Computed values

crystal & space group & system & method & remark & ΔE_overall per atom removed [eV] \\
\hline
CoF2(110) & - & reaction Co* + 2 F* + 2 Hacac(g) → Co vacancy + Co(acac)2(g) + 2 HF(g) at a top Co atom (originally bonded to 5 F), periodic surface cell, 1.25 nm² in area & HSE06-D3(BJ)//r²SCAN+rVV10 & r2SCAN+rVV10 missed its lab check on which materials etch; another spin state is close in energy & 2.63 \\
(110) surface of α-PdCl2 & - & reaction Pd* + 2 Cl* + 2 H2O(g) → Pd vacancy + Pd(OH)2(g) + 2 HCl(g) at a top Pd atom (originally bonded to 4 Cl), periodic surface cell, 1.55 nm² in area & r²SCAN+rVV10 & this method missed its lab check on which materials etch & 7.01 \\
InF3 in its bulk form & R-3c & etch reaction InF3(s) + 3 Htfac(g) → In(tfac)3(g) + 3 HF(g) (tfac = trifluoroacetylacetonate) & r²SCAN+rVV10 & - & 1.83 \\
BaF2(111) & - & reaction Ba* + 2 F* + 2 Al(CH3)3(g) → Ba vacancy + Ba(CH3)2(g) + 2 AlF(CH3)2(g) at a top Ba atom (originally bonded to 7 F), periodic surface cell, 1.48 nm² in area & RPBE//r²SCAN+rVV10 & r2SCAN+rVV10 missed its lab check on which materials etch & 5.79 \\
YF3 in its bulk form & Pnma & etch reaction YF3(s) + 3 H(Me2amd)(g) → Y(Me2amd)3(g) + 3 HF(g) (Me2amd = N,N'-dimethylacetamidinate) & r²SCAN+rVV10 & - & 5.87 \\
ZnF2(110) & - & reaction Zn* + 2 F* + 2 N2H4(g) → Zn vacancy + ZnF2(N2H4)2(g) at a top Zn atom (originally bonded to 5 F), periodic surface cell, 1.65 nm² in area & ωB97M-V//r²SCAN+rVV10 & not checked against measurements & 1.74 \\
GaF3(01-12) with a single extra GaF3 formula unit & - & reaction Ga* + 3 F* + TMEDA(g) → GaF3(TMEDA)(g) (TMEDA = tetramethylethylenediamine) at the added Ga atom (originally bonded to 6 F), periodic surface cell, 2.01 nm² in area & HSE06-D3(BJ)//r²SCAN+rVV10 & not checked against measurements & 0.38 \\
fluorine-passivated β-Ga2O3(010) with 11.6 fluorine atoms per nm² & - & reaction Ga* + 3 F* + CF3COOH(g) → Ga vacancy + GaF2(CF3COO)(g) + HF(g) at a top Ga atom (originally bonded to 3 F and 2 O), periodic surface cell, 1.37 nm² in area & RPBE//r²SCAN+rVV10 & r2SCAN+rVV10 missed its lab check on which materials etch; the surface is metastable, as it has a lower form & 2.06 \\
MnCl2(10-14) & - & reaction Mn* + 2 Cl* + 2 HI(g) → Mn vacancy + MnI2(g) + 2 HCl(g) at a top Mn atom (originally bonded to 5 Cl), 1.58 nm² cell & r²SCAN+rVV10 & this method missed its lab check on which materials etch & 2.58 \\
fluorinated anatase TiO2(101), with 10.3 F per nm² & - & reaction Ti* + 4 F* + NH3(g) → Ti vacancy + TiF4(NH3)(g) at a top Ti atom (originally bonded to 4 O and 2 F), periodic surface cell, 1.16 nm² in area & ωB97M-V//r²SCAN+rVV10 & not checked against measurements & 2.72 \\
bulk SnF4 & I4/mmm & etch reaction SnF4(s) + en(g) → SnF4(en)(g) (en = ethylenediamine) & ωB97M-V//r²SCAN+rVV10 & only r2SCAN+rVV10 has a lab check's verdict & -0.40 \\
α-AlF3(01-12) + 1 AlF3 & - & reaction Al* + 3 F* + Htfac(g) → AlF2(tfac)(g) + HF(g) (tfac = trifluoroacetylacetonate) at the added Al atom (originally bonded to 5 F), periodic surface cell, 1.92 nm² in area & HSE06-D3(BJ)//r²SCAN+rVV10 & r2SCAN+rVV10 missed its lab check on which materials etch & 2.16 \\
Fe(110) with an adatom & - & reaction Fe* + 2 HCl(g) + TMEDA(g) → FeCl2(TMEDA)(g) + H2(g) (TMEDA = tetramethylethylenediamine) at the added Fe atom (originally bonded to 4 Fe), periodic surface cell, 1.44 nm² in area & rev-vdW-DF2//r²SCAN+rVV10 & not checked against measurements & -1.86 \\
fluorinated rutile SnO2 (110) facet with 9.3 × 10¹⁴ F atoms/cm² & - & reaction Sn* + 4 F* + Hacnac(g) → Sn vacancy + SnF3(acnac)(g) + HF(g) (acnac = 4-iminopent-2-en-2-olate) at a top Sn atom (originally bonded to 5 O and 1 F), periodic surface cell, 1.29 nm² in area & RPBE//r²SCAN+rVV10 & r2SCAN+rVV10 missed its lab check on which materials etch; sensitive to the slab's thickness & 2.37 \\
W(110) with an adatom & - & reaction W* + 6 CO(g) → W(CO)6(g) at the added W atom (originally bonded to 4 W), periodic surface cell, 1.77 nm² in area & RPBE//r²SCAN+rVV10 & not checked against measurements & -5.34 \\
CaF2(111) & - & reaction Ca* + 2 F* + 2 SiH4(g) → Ca vacancy + CaH2(g) + 2 SiH3F(g) at a top Ca atom (originally bonded to 7 F), periodic surface cell, 1.52 nm² in area & RPBE//r²SCAN+rVV10 & r2SCAN+rVV10 missed its lab check on which materials etch & 7.26 \\
bulk Ni & Fm-3m & etch reaction Ni(s) + 2 HCl(g) + 2 N2H4(g) → NiCl2(N2H4)2(g) + H2(g) & RPBE//r²SCAN+rVV10 & only r2SCAN+rVV10 has a lab check's verdict; another spin state is close in energy & -1.14 \\
CuCl2(001) & - & reaction Cu* + 2 Cl* + 2 CH3COOH(g) → Cu vacancy + Cu(CH3COO)2(g) + 2 HCl(g) at a top Cu atom (originally bonded to 4 Cl), periodic surface cell, 1.67 nm² in area & r²SCAN+rVV10 & this method missed its lab check on which materials etch; a lower magnetic state may exist & 3.59 \\
HfF4(100) with one added HfF4 unit & - & reaction Hf* + 4 F* + 3 HI(g) → HfFI3(g) + 3 HF(g) at the added Hf atom (originally bonded to 6 F), 1.52 nm² cell & r²SCAN+rVV10 & this method missed its lab check on which materials etch & 3.09 \\
bulk CuCl & F-43m & etch reaction CuCl(s) + CH3OH(g) → Cu(OCH3)(g) + HCl(g) & RPBE//r²SCAN+rVV10 & only r2SCAN+rVV10 has a lab check's verdict & 2.58 \\
SrF2 in its bulk form & Fm-3m & etch reaction SrF2(s) + 2 iPrOH(g) → Sr(OiPr)2(g) + 2 HF(g) & r²SCAN+rVV10 & - & 6.04 \\
fluorinated m-HfO2(-111) with 18.3 F/nm² & - & reaction Hf* + 4 F* + N2H4(g) → Hf vacancy + HfF4(N2H4)(g) at a top Hf atom (originally bonded to 6 F; already out on the surface, 6.3 Å from its lattice site), restructured surface, 1.31 nm² supercell & rev-vdW-DF2//r²SCAN+rVV10 & not checked against measurements; the surface has many rebuilt forms, and lower ones may exist; the surface is metastable, as it has a lower form & 1.02 \\
β-ZrF4(100) with one added ZrF4 unit & - & reaction Zr* + 4 F* + 2 H2O(g) → ZrF2(OH)2(g) + 2 HF(g) at the added Zr atom (originally bonded to 6 F), periodic surface cell, 1.54 nm² in area & r²SCAN+rVV10 & this method missed its lab check on which materials etch & 3.13 \\